A surface Ti atom (bonded to 5 N, and to F of the adsorbate; 0.1 Å above the adsorbate-free surface's top heavy atom) beside reacted hexafluorobutadiene (split into C4F5 (on Ti) and F (on Ti)) on clean TiN(100) slab (coverage 0.86 per nm²) was studied in r²SCAN ΔSCF on r²SCAN+rVV10 geometries (remark: its lab check passed, but had no case like this; other products may be lower), where its Ti 2p3/2 relative binding energy (substrate line set to zero) equals 0.92 eV, its initial-state component of the Ti 2p3/2 binding energy shift with respect to the substrate line equals 0.86 eV and its core-hole screening contribution to the Ti 2p3/2 BE shift relative to the substrate signal equals 0.06 eV.
Within PBEsol ΔSCF on r²SCAN+rVV10 geometries, a surface Ti atom (bonded to 8 Si, and to 2 F and W of the adsorbate; 0.2 Å above the adsorbate-free surface's top heavy atom) beside intact adsorbed WF6 on bare TiSi2 (001) substrate (C54 phase) (coverage 0.64 per nm²) (remark: its lab check passed, but had no case like this; the thin slab distorts; the surface is metastable, as it has a lower form; at best metastable, as a reacted form is lower) is found to have a Ti 2p3/2 relative binding energy (substrate line set to zero) of 0.98 eV.